Calculated properties

The point defect Be_Si in 3C-SiC in F-43m (charge -2, no free-carrier scattering, 1e20 defects/cm³) was studied in HSE06 (partly with r²SCAN force constants) + T-matrix and Boltzmann transport (remark: the same calculation in r2SCAN missed its lab check on dopants that give free carriers; the defect's scattering is probably a little low; the change in the bonds probably reaches beyond the atoms calculated), where its lattice thermal conductivity at 200 K equals 694 W/(m K), its lattice thermal conductivity at 400 K equals 295 W/(m K) and its lattice thermal conductivity at 600 K equals 190 W/(m K).